Simulation summary

DFT (r2SCAN) predicts that YIrIn (P-62m) has a real part of the dielectric function at 633 nm of -0.83 and an imaginary permittivity ε″ at 633 nm of 13. DFT (r2SCAN) predicts that Hf10NbAlSb4 (#97) has a real part of the dielectric function at 633 nm of 1.7 and an imaginary permittivity ε″ at 633 nm of 21. r²SCAN+rVV10 predicts that Cs2Se2Cl (C2/m) has a real part of the dielectric function at 633 nm of 1.6 and an imaginary permittivity ε″ at 633 nm of 2.6. r²SCAN+rVV10 gives Sm2Te5 (#63) a real part of the dielectric function at 633 nm of 0.66 and an imaginary permittivity ε″ at 633 nm of 3.2. DFT (r2SCAN) gives MgPd6As2 (#12) a real part of the dielectric function at 633 nm of -7.1 and an imaginary permittivity ε″ at 633 nm of 16. r²SCAN+rVV10 gives TiTaSe4 (#10) a real part of the dielectric function at 633 nm of 0.26 and an imaginary permittivity ε″ at 633 nm of 7.3. DFT (r2SCAN) gives La3Cu2Au (#164) a real part of the dielectric function at 633 nm of -2.0 and an imaginary permittivity ε″ at 633 nm of 16. DFT (r2SCAN) predicts that BaMgPd2In4 (#38) has a real part of the dielectric function at 633 nm of -8.7 and an imaginary permittivity ε″ at 633 nm of 20.